Computed values

At the PET-OMAD-S (machine-learned potential) level, a (0001)-oriented surface of ordered Si0.5Sn0.5 (space group P-6m2, hexagonal) (7.0 Å film, hydrogen-capped) shows a γ (relative to bulk and molecular H2) of 0.419 J/m2.

According to DFT-PBEsol, As2 B3 Ga3 N4 (space group Cm, monoclinic) has an enthalpy of formation of -0.12 eV/atom.

At the WC level, a (110)-oriented surface of Ti (titanium) (space group Fm-3m, cubic) (10.0 Å film) shows an E_vac − E_F of 2.66 eV. In experiments on Ti (P63/mmc), the work function is 4.33 eV (clean surface in vacuum).

At the rSCAN level, the neutral V_In defect in H1 In1 O2 (space group Pmn2_1, orthorhombic) (32-atom cell, from the pure elements) (remark: doubtful: it includes the strain energy of another functional's geometry) shows an energy of formation of 9.65 eV.

At the rSCAN level, a (0001)-oriented surface of hexagonal lutetium sesquioxide (11.4 Å film) shows an IP of 6.81 eV.

At the DFT-PBE level, ordered Ta0.5Nb0.5Te4 (space group P422, tetragonal) shows an enthalpy of formation of -0.29 eV/atom.

At the vdW-DF-C09 level, a 2D sheet of Ag2 Cl6 Re1 (space group R-3, rhombohedral) (1 layer) shows a total magnetic moment per atom of 0.33 Bohr magnetons per atom.

At the PBEsol+D3(BJ) level, O substituting for F in Cu2NF (space group P-4m2) (25% O) shows an electronic DOS in a window of about ±0.4 eV centered on the Fermi energy of 0.366 states/eV per atom.

At the DFT-PBEsol level, Cd4SSeTe2 (space group Pmm2) shows an average electron effective mass of 0.05 m₀.

At the DFT-r2SCAN level, B substituting for Si (site 1 of 4) in Sn2Si4C5Ge (space group Cm) (1 in 12) shows an electronic DOS in a window of about ±0.4 eV centered on the Fermi energy of 0.020 states/eV per atom.

At the DFT (LDA) level, Se substituting for Sb in Al3As2Sb (space group Cm) (1 in 5) shows a calculated widest band gap in the vicinity of the Fermi level of 1.232 eV and a calculated electronic gap between occupied and empty levels of 0.000 eV.

At the DFT (LDA) level, a (11-20)-oriented surface of ordered Hf0.75Zr0.25N (space group R-3m, rhombohedral) (6.4 Å film) (remark: doubtful: it includes the strain energy of another functional's geometry) shows a surface energy γ of 3.38 J/m2.

According to DFT-PBEsol, a (001)-oriented surface of Co2 Ni3 (space group Immm, orthorhombic) (6.1 Å film) has an electronic DOS in a window of about ±0.2 eV centered on the Fermi energy of 1.083 states/eV per atom, a spin polarisation near the Fermi level of -72.40 % and a highest spin moment of any atom of 1.887 Bohr magnetons.

At the DFT-r2SCAN level, Mg1 N8 Si4 Zn3 (space group P1, triclinic) (remark: doubtful: it includes the strain energy of another functional's geometry) shows an enthalpy of formation of -1.07 eV/atom.

According to DFT-PBE, a 2D sheet of ordered W0.5Mo0.5S2 has an EA of 4.15 eV.

At the DFT-PBE level, Mg4 N4 Zr1 (space group P-43m, cubic) shows a cell parameter a of 4.941 Å.

At the optB88-vdW level, C substituting for N in Ca2N (space group R-3m) (8.33% C) shows an electronic DOS in a window of about ±0.4 eV centered on the Fermi energy of 0.354 states/eV per atom.

At the DFT (LDA) level, Al1 Ga1 In1 N3 (space group Cm, monoclinic) shows an average electron effective mass of 0.18 m₀.

According to DFT-PBE, a (010) surface slab of CaF2 (calcium difluoride) (about 7 Å thick, with H for the outermost F) has an IP of 5.84 eV.

According to DFT-r2SCAN, the neutral V_Sn defect (site 1 of 2) in Cu1 In1 P4 Sn2 (space group I-4, tetragonal) (32-atom cell, from the pure elements) (remark: doubtful: it includes the strain energy of another functional's geometry) has an energy of formation of 3.81 eV.

According to WC, the (001) surface of TaNb2Al9 (space group Immm) (5.7 Å film) has an E_vac − E_F of 4.15 eV.

At the DFT-r2SCAN level, ordered InSb0.25As0.75 (space group P-43m, cubic) shows a calculated VBM–CBM gap of 0.00 eV.

According to DFT-PBEsol, Ni1 Pd1 (space group P-6m2, hexagonal) has a mean atomic volume of 12.7 Å3/atom.

At the DFT-r2SCAN level, the In_Si defect (site 4 of 9) in ordered Ge0.5Si4.5C (space group Cm, monoclinic) (1 in 18) shows a substitution energy of 1.52 eV.

At the DFT-HSE06 level, Bi3 Sb1 Se3 Te3 (space group P1, triclinic) shows a calculated widest band gap in the vicinity of the Fermi level of 0.602 eV and a calculated electronic gap between occupied and empty levels of 0.602 eV.

According to rev-vdW-DF2, Pd1 Pt1 S4 (space group P2/m, monoclinic) has a mean atomic volume of 17.6 Å3/atom.

According to DFT-PBEsol, the (001) surface of PtNi2 (space group P2/m) (12.5 Å film) has a surface energy γ of 1.79 J/m2.

According to DFT-PBE, Al1 Ga2 N2 P1 (space group P3m1, trigonal) has an electronic DOS in a window of about ±0.4 eV centered on the Fermi energy of 0.067 states/eV per atom.

According to DFT-PBEsol, a (11-20)-oriented surface of Cd1 Pb1 Te2 (space group R-3m, rhombohedral) (4.4 Å film) has an IP of 4.92 eV.

At the DFT-PBE level, As2 Ga3 In1 N2 (space group Pm, monoclinic) shows a mean atomic volume of 18.2 Å3/atom.

At the DFT (LDA) level, Fe2CoNi (space group Pmmm) (remark: doubtful) shows a mean atomic volume of 10.1 Å3/atom.

According to PET-MAD-S 1.6 (machine-learned potential), MnP-type iridium monosilicide (space group Pnma, orthorhombic) has an enthalpy of formation of -0.74 eV/atom. Measurements on it find a formation enthalpy of -134 kJ/mol (298 K).